DFT results

Within r2SCAN+rVV10, a free-standing (101) slab of polar orthorhombic (Pca21) ZrO2 with 8 cation layers (peroxide-type oxygen adsorption on both sides, 3 O per side per 37 Å² cell, polar c-axis) (remark: not checked against measurements) is found to have a CN_eff (cation layer 7 from the polarization's positive face) of 6.4 and a CN_eff (cation layer 8 from the polarization's positive face) of 7.0.